Formula  Case  Theory  Remark  Fraction of the VBM probability density in layer 6 from the bottom [%]  E_CBM(0.56 Γ→K) − E_vac (top side) [eV]  Projected weight of the lowest-energy conduction band state on layer 1 from the bottom [%]  Projected weight of the lowest-energy conduction band state on layer 2 from the bottom [%]  Projected weight of the lowest-energy conduction band state on layer 3 from the bottom [%]  Projected weight of the lowest-energy conduction band state on layer 4 from the bottom [%]
6-layer WSe2 with stacking sequence AbA-BcB-AbA-BcB-CaC-AbA  stacking order: bottom → top, anions: uppercase  rev-vdW-DF2 with spin-orbit coupling  not checked against measurements  99  -4.254  10  21  38  22